Simulation summary

isolated slab with 5 metal-atom layers built from bulk P42/nmc HfO$_{2}$ in the (001) orientation, pristine surface, indexed using lattice parameters 3.6, 3.6 and 5.2 Å / HSE06 on r²SCAN+rVV10 geometries (remark: this method missed its lab check; it may have no barrier to the lower form; only metastable; the k-mesh can miss a band edge) / ionization energy from the bulk VBM averaged over both surfaces: 9.02 eV
polar o-phase (Pca21) Hf$_{0.5}$Zr$_{0.5}$O$_{2}$ (100) film with 6 layers of metal ions and vacuum on both sides, c as the polar axis, Hf layers alternating with Zr layers, each surface carrying 1 adsorbed NH$_{3}$ per 26 Å² / r²SCAN+rVV10 (remark: the same calculation in HSE06 missed its lab check; sensitive to the arrangement of H; the k-mesh can miss a band edge) / IE from the bulk valence band edge (P⁺ face): 6.58 eV / ionisation energy I from bulk E$_{v}$ at the surface with negative bound charge: 6.82 eV
a free-standing (001) film of 6 cation layers cut from tetragonal (P42/nmc) ZrO2, indexed on a 3.6 × 3.6 × 5.2 Å cell, at +3% biaxial strain, bare, held to its symmetry / r²SCAN+rVV10 (remark: not checked against measurements; keeps its phase only while its symmetry is held; the k-mesh can miss a band edge) / mean ionization potential (IP) of the top and bottom surfaces: 7.22 eV / mean of the top- and bottom-surface EAs: 3.63 eV / calculated E$_{gap}$ (counting any surface states): 3.59 eV
a free-standing (101) film of 4 cation layers cut from anatase (I41/amd) TiO2, at +2% biaxial strain, bare / r²SCAN+rVV10 (remark: not checked against measurements; the k-mesh can miss a band edge) / mean ionization potential (IP) of the top and bottom surfaces: 7.75 eV / mean of the top- and bottom-surface EAs: 5.07 eV / calculated E$_{gap}$ (counting any surface states): 2.68 eV
unsupported (100) thin film of β-phase (C2/m) Ga$_{2}$O$_{3}$ with a thickness of 3 cation layers, pristine surface, indexed using lattice parameters 12.2, 3.0 and 5.8 Å / one-shot HSE06 on r²SCAN+rVV10 orbitals and geometries (remark: this method missed its lab check; the k-mesh can miss a band edge) / bulk-referenced IP of the surface with the higher vacuum energy: 10.22 eV / IP (bulk VBM, lower-vacuum-level side): 8.17 eV
free-standing θ-Al$_{2}$O$_{3}$(001) slab (C2/m) with 5 cation layers, pristine surface, indexed using lattice parameters 11.8, 2.9 and 5.6 Å / one-shot HSE06 on r²SCAN+rVV10 orbitals and geometries (remark: this method missed its lab check; the k-mesh can miss a band edge) / bulk-referenced IP of the surface with the higher vacuum energy: 9.40 eV / IP (bulk VBM, lower-vacuum-level side): 9.06 eV
isolated AlN(10$\bar{1}$0) slab of 4 cation planes built from the P6_3mc wurtzite phase, uncovered surfaces / HSE06 on r²SCAN+rVV10 geometries (remark: this method missed its lab check; the k-mesh can miss a band edge) / ionization energy from the bulk VBM averaged over both surfaces: 6.71 eV
isolated slab with 6 metal-atom layers built from bulk P42/nmc HfO$_{2}$ in the (101) orientation, 3.6 × 3.6 × 5.2 Å cell setting, bare surfaces, 1 Hf replaced by Mg in the 2nd cation layer and 1 O removed from the slab per 45 Å² cell / r²SCAN+rVV10 (remark: not checked against measurements; the doped film is only metastable; the k-mesh can miss a band edge) / ionization energy (IE) on the side nearer the dopant atoms: 6.48 eV / far-side ionization potential (IP): 7.16 eV / surface electron affinity on the side of the slab closer to the dopants: 2.45 eV / electron affinity (EA) at the face farther from the dopants: 3.14 eV / calculated E$_{gap}$ (counting any surface states): 4.03 eV
free-standing (01-11) film of 6 cation layers cut from hexagonal (P-3m1) La2O3, indexed on a 3.9 × 3.9 × 6.1 Å cell, 2×1 cell, with 3 × (O replaced by NH) on each face per 55 Å² cell / r²SCAN+rVV10 (remark: not checked against measurements; sensitive to the arrangement of H; the k-mesh can miss a band edge) / mean ionization potential (IP) of the top and bottom surfaces: 4.01 eV / mean of the top- and bottom-surface EAs: 1.26 eV / calculated E$_{gap}$ (counting any surface states): 2.75 eV
freestanding (100)-oriented film of SnO$_{2}$ in the α-PbO$_{2}$ structure (Pbcn, 10 cation layers thick), pristine surface, indexed using lattice parameters 4.7, 5.7 and 5.2 Å / r²SCAN+rVV10 (remark: not checked against measurements; the k-mesh can miss a band edge) / mean ionization potential (IP) of the top and bottom surfaces: 8.29 eV / mean of the top- and bottom-surface EAs: 6.70 eV / calculated E$_{gap}$ (counting any surface states): 1.60 eV